{"formula": "Mg₁₉SiN₁₀S₂", "sg": "#194", "xc": "hybrid DFT (HSE06)", "computed band gap [eV]": 1.42}
{"formula": "K3TiMn2As3S", "sg": "Cm", "xc": "hybrid DFT (HSE06)", "computed band gap [eV]": 1.57}
{"formula": "La₂WO₅(O₂)", "sg": "#61", "xc": "r2SCAN+rVV10", "computed band gap [eV]": 3.42}
{"formula": "BaMg₂In₂N₄", "sg": "#86", "xc": "DFT (r2SCAN)", "computed band gap [eV]": 1.46}
{"formula": "K2NiF4-type Ca₂SiO₄", "xc": "DFT (r2SCAN)", "computed band gap [eV]": 4.92}
{"formula": "NiTi₂NbN₅", "sg": "#160", "xc": "DFT (r2SCAN)", "computed band gap [eV]": 0.00}
{"formula": "Ta2OsSi", "sg": "P42/n", "xc": "DFT (PBEsol)", "computed band gap [eV]": 0.00}
{"formula": "Al₄GeO₈", "sg": "#115", "xc": "hybrid DFT (HSE06)", "computed band gap [eV]": 5.81}
{"formula": "Be4Ga2Ge3SiN10", "sg": "C2", "xc": "r2SCANh", "computed band gap [eV]": 4.52}
{"formula": "Na₂HfS₃", "sg": "#15", "xc": "hybrid DFT (HSE06)", "computed band gap [eV]": 3.11}
{"formula": "PdPtAl₄", "sg": "#123", "xc": "DFT (r2SCAN)", "computed band gap [eV]": 0.00}
{"formula": "Nd₂PdPb", "sg": "#136", "xc": "DFT (r2SCAN)", "remark": "4f levels left out", "computed band gap [eV]": 0.00}
{"formula": "K₂TlInO₄", "sg": "#166", "xc": "hybrid DFT (HSE06)", "computed band gap [eV]": 2.56}
{"formula": "Ca₂Mg₄NiS₇", "sg": "#166", "xc": "hybrid DFT (HSE06)", "computed band gap [eV]": 2.87}
{"formula": "KAuO₂", "sg": "#14", "xc": "hybrid DFT (HSE06)", "computed band gap [eV]": 2.51}
{"formula": "Ba₁₂Lu₅Bi₉O₄₂", "sg": "#87", "xc": "r2SCANh", "computed band gap [eV]": 0.78}